Density, by material and method

### CaCO3 (Pnma)
| source | value | notes |
|---|---|---|
| r2SCAN meta-GGA | 2.662 g/cm³ | calculated |
| DFT (PBE) | 2.575 g/cm³ | calculated |
| experiment | 2.95 g/cm³ | aragonite, specific gravity |

### Ca3N2 (Ia-3)
| source | value | notes |
|---|---|---|
| r2SCANh | 2.66 g/cm³ | calculated |
| r2SCAN+rVV10 | 2.68 g/cm³ | calculated |
| r2SCAN meta-GGA | 2.66 g/cm³ | calculated |
| experiment | 2.63 g/cm³ | cubic, X-ray |
| experiment | 2.64 g/cm³ | cubic |
| experiment | 2.67 g/cm³ | α, X-ray |
| experiment | 2.54 g/cm³ | cubic |

### S (P21/c)
| source | value | notes |
|---|---|---|
| r2SCAN+D3(BJ) | 2.188 g/cm³ | calculated |
| experiment | 2 g/cm³ | monoclinic, 298 K |
| experiment | 1.98 g/cm³ | monoclinic |
| experiment | 1.99 g/cm³ | monoclinic |

### pavonite (AgBi3S5)
| source | value | notes |
|---|---|---|
| HSE06 hybrid DFT | 6.57 g/cm³ | calculated |
| DFT (PBEsol) | 6.89 g/cm³ | calculated |
| r2SCAN+rVV10 | 6.76 g/cm³ | calculated |
| r2SCAN+D4 | 6.73 g/cm³ | calculated |
| r2SCAN meta-GGA | 6.6 g/cm³ | calculated |
| DFT (PBE) | 6.44 g/cm³ | calculated |
| DFT-LDA | 7.11 g/cm³ | calculated |
| experiment | 6.72 g/cm³ | calculated from measured unit cell, X-ray density |
| experiment | 6.79 g/cm³ | pavonite, X-ray density from cell |
| experiment | 6.8 g/cm³ | pycnometer |

### Sr4In2N (I41/amd)
| source | value | notes |
|---|---|---|
| r2SCAN+rVV10 | 4.76 g/cm³ | calculated |
| r2SCAN meta-GGA | 4.69 g/cm³ | calculated |
| experiment | 4.69 g/cm³ | tetragonal, calculated from X-ray cell |

### CaMn(HAsO4)2·2H2O (P-1)
| source | value | notes |
|---|---|---|
| r2SCAN+U+rVV10 | 3.18 g/cm³ | calculated |
| experiment | 3.05 g/cm³ | fluckite, measured specific gravity |

### BaCa2(CO3)2F2 (Cmcm)
| source | value | notes |
|---|---|---|
| HSE06 hybrid DFT | 3.57 g/cm³ | calculated |
| r2SCAN+rVV10 | 3.7 g/cm³ | calculated |
| r2SCAN meta-GGA | 3.63 g/cm³ | calculated |
| experiment | 3.62 g/cm³ | podlesnoite |
| experiment | 3.6 g/cm³ | podlesnoite, calculated from X-ray cell |

### schafarzikite-type MnSb2O4
| source | value | notes |
|---|---|---|
| r2SCAN meta-GGA | 5.27 g/cm³ | calculated |
| r2SCAN+U | 5.22 g/cm³ | calculated |
| experiment | 5.31 g/cm³ | Pb3O4 type, X-ray density |